yttrium indium gallium nitride YInGa₂N₄ (I4̄), biaxially strained by -1.2% in the (001) plane by PET-OMat-S (machine-learned potential) → strain energy per atom 1.927 meV per atom, average of the two in-plane principal stresses (tension taken as positive) -1.843 GPa
SrAs₂O₆ (C2/m), keeping the SrV₂O₆ lattice by r²SCAN → lowest q = 0 optical phonon frequency ν_opt (minus sign if imaginary) 70.49 cm-1, mean electronic dielectric constant ε∞ 3.558, directionally averaged long-wavelength refractive index 1.886
intermetallic Hf₂PdAg (Fm3̄m) by r²SCAN+rVV10 → electronic DOS in a window of about ±0.2 eV centered on the Fermi energy 1.045 states/eV per atom, ⟨vF⟩ 3.923 10⁵ m/s
sodium silver carbide NaAgC₂ (P4/mmm) by optB86b-vdW → bulk modulus 42 GPa
barium copper cadmium sulfide Ba₂Cu₂Cd₂S₅ (C2/m) by PBEsol → E_form -1.1 eV/atom
scandium zinc indium oxide ScZn₃InO₆ (R3m) by r²SCAN → theoretical smallest direct gap 1.482 eV
SnTiMoS₅Se (Cm) by SCAN → electronic DOS in a window of about ±0.4 eV centered on the Fermi energy 0.434 states/eV per atom
thortveitite-type Sc2Ge2O7 (C2/m), +1.5% biaxial strain in the (100) plane by MACE-MPA-0+D3(BJ) (machine-learned potential) → volume 13 Å³/atom
Mg₄SeTe₃ (I4̄2m), biaxially strained by -0.8% in the (001) plane by PBEsol → volume 31 Å³/atom
beta-cristobalite silicon dioxide (I4̄2d), shear strain of +1.5% between the [110] and [001] directions by DD-r²SCANH → theoretical band gap 10.6 eV; vs expt.: unstrained SiO2 (amorphous, fused silica): band gap = 9.0 eV (298 K)
intermetallic MgZr₂Rh (P4mm), 1.5 GPa by MS0 → theoretical band gap 0.0 eV
intermetallic Ta₃W₂Ru (P3m1) by PET-MAD-S 1.6 (machine-learned potential) → E_form -0.1 eV/atom
barium tin telluride Ba₃SnTe₄ (Pm3̄m) by PBEsol (remark: doubtful: the cell and its end members may not have kept one structure) → E_mix (ref. SnTe and BaTe, both Fm3̄m) 70.92 meV per atom
zirconium tantalum silicide ZrTaSi (P6̄2m) by MACE-MPA-0 (machine-learned potential) → volume 18 Å³/atom
strontium gallium aluminum telluride SrGaAlTe₄ (P4/nbm) by r²SCAN → mean electronic dielectric constant ε∞ 7.013, directionally averaged long-wavelength refractive index 2.648
Ca₃Sb₂S₄Te₂ (R3̄m) by rVV10 → E_form -1.4 eV/atom